Simulation summary

Ta2Co13Ni8B6 [Fm-3m] (double counting: fixed, bands: r2scan, kelvin: 600) was studied in r2SCAN+DMFT at 600 K with a fixed double counting, where its resistivity change with the assumed scattering rate scaled by 0.1 equals 38 % and its electronic contribution to the thermal conductivity of the paramagnetic phase at 600 K (DMFT) equals 15.0 W/mK.

Within r2SCAN+rVV10, ordered GeTe0.75S0.25 [R-3m, No. 166] is found to have a shear modulus of 20 GPa and a tensile modulus of 49 GPa.

TiSnO4 [I-4m2] was studied in HSE06 hybrid DFT, where its calculated min. direct gap equals 4.37 eV, its calculated band gap with SOC equals 4.01 eV, its mass density equals 5.10 g/cm^3 and its decomposition energy (negative if stable) equals 74 meV/atom.

In4CdP4S [R3m, No. 160] (temperature: 300) was studied in r2SCAN meta-GGA, where its lattice contribution to the thermal conductivity at room temperature, maximized over direction (Boltzmann equation, r2SCAN functional) equals 23.20 W/mK, its isotopically pure average lattice thermal conductivity at room temperature (r2SCAN, BTE) equals 21.48 W/mK, its four-phonon scattering fraction for heat-carrying modes at room temperature from the Boltzmann transport equation with r2SCAN equals 23.1 %, its cutoff MFP giving half of the total lattice thermal conductivity at room temperature by the BTE with the r2SCAN meta-GGA equals 206.2 nm, its κph,a (300 K, r2SCAN BTE) equals 23.20 W/mK and its κph(300 K) parallel to b from the Peierls–Boltzmann equation at the r²SCAN level equals 23.20 W/mK.

ZrRhAs [F-43m] (carriers: holes) was studied in PBEsol, with the gap widened to HSE06's, where its optical dielectric constant ε∞ with the gap opened to match HSE06 equals 14.2 and its static relative permittivity εr with the bandgap opened to match HSE06 equals 20.3.

MoTiB4(103) [Immm, No. 71] was studied in r2SCAN meta-GGA, where its surface energy equals 2.54 J m-2.

Within Boltzmann equation in r2SCAN+U, VMg4O5 [I4/m, No. 87] (temperature: 300, grain: 20) (remark: without scattering by spins) is found to have a Tr(κph)/3 at room temperature from the phonon Boltzmann equation at the r2SCAN+U level of 33.31 W/mK, a κ_lat along the lowest-conductivity axis (T = 300 K, BTE, r²SCAN+U) of 32.99 W/mK, a ratio of κph along the most conductive direction to that along the least conductive (300 K, Boltzmann equation, r²SCAN+U) of 1.03 and an orientationally averaged lattice contribution to the thermal conductivity for a crystallite size of 20 nm at room temperature (DFT+U, r2SCAN functional) of 10.5 W/mK.

Within at 0 K, r2SCAN, WTaNaSi4O14 [Pc, No. 7] is found to have a maximum clamped Pockels coefficient r^S of 16.79 pm/V, a maximum clamped electro-optic figure of merit n³r of 91.6 pm/V and a maximum clamped n³r/ε (ε along the applied field) of 9.99 pm/V.

Ta3HfAu3O11 [R-3c, No. 167] was studied in r2SCAN meta-GGA, where its mass density equals 10.95 g/cm^3 and its atomisation energy per atom equals 6.34 eV atom⁻¹.

Within r2SCAN meta-GGA, Ca2NiO4 [Pbam] is found to have a ΔEf of -2.22 eV atom⁻¹.

Within r2SCAN meta-GGA, Sn2GaTa5(411) [I4/mcm, No. 140] is found to have a surface energy of 2.00 J m-2.

Within r2SCAN meta-GGA, strontium monoaluminate [C2, No. 5] is found to have a Fröhlich polaron coupling constant αe of conduction-band electrons of 3.21, an electron Fröhlich polaron binding energy E_pol of 157.6 meV, an effective mass of the large electron polaron of 0.870 mₑ, a mean LO-phonon energy ELO of 47 meV, a high-frequency relative permittivity used in polaron modelling of 2.75 and a static dielectric constant used in the polaron calculation of 10.6.

Within r2SCAN meta-GGA, ordered BeSe0.5S0.5 [P-4m2, No. 115] is found to have a shear modulus of 63 GPa and a tensile modulus of 153 GPa.

Nb2Ta2HfScO3N7 [Cm, No. 8] was studied in r2SCAN meta-GGA, where its net spin moment equals 0.00 μ_B/atom.

TaBeB [P-6m2] was studied in r2SCAN meta-GGA, where its majority-minus-minority spin polarisation of the current equals 0.00 %, its smallest principal value of the plasma frequency tensor equals 1.70 eV, its maximum plasma frequency over all directions equals 1.73 eV, its product of bulk resistivity and electron mean free path equals 82.7 10⁻¹⁶ Ω m², its minimum ρλ over the transport axes equals 76.0 10⁻¹⁶ Ω m² and its ρ × λ (worst-case axis) equals 86.5 10⁻¹⁶ Ω m².

The (11-20) surface of Tc3H [R-3c] was studied in r2SCAN meta-GGA, where its E_vac − EF equals 4.71 eV.